Calculated properties

Calculations on intermetallic Ru3PdAl4 (Pmmm) with HSE yield a DOS within ~0.2 eV of EF of 0.226 states/eV per atom.
Calculations on intermetallic Nb11Os (Immm) (at 12 gigapascals) with MACE-MPA-0 (machine-learned potential) yield a lowest zone-center optical phonon frequency (negative if imaginary) of 121.9 cm^-1.
Calculations on ScMnCo4 (F-43m) with GGA-PBEsol yield a DOS within ~0.4 eV of EF of 1.084 states/eV per atom, a spin polarization near the Fermi level of -47.69 %, an arithmetic mean of the Voigt and Reuss shear moduli of 59.21 GPa, a modulus of elasticity (Hill average) of 158.8 GPa, a C11 of 218.7 GPa and a C12 of 139.6 GPa.
With OFR2, we obtain for HfMoSe4 (C2/m) a magnetic moment of 0.00 μB per atom.
With HISS, we obtain for K2Ag2SeTe (P-6m2) a calculated min. direct gap of 1.068 eV and a hole effective mass (harmonic mean over directions) of 0.241 m_0.
Calculations on rubidium silver titanium selenide (Rb2Ag2TiSe4) (C222) with rMS-RPBEl yield a hole effective mass (harmonic mean over directions) of 0.698 m_0.
With r2SCAN+SOC, we obtain for intermetallic CaY2Ag2Au (I4mm) an E_form of -0.54 eV/atom.
With WC, we obtain for ordered Al0.8Ga0.2N (R-3m) a calculated band gap of 3.22 eV.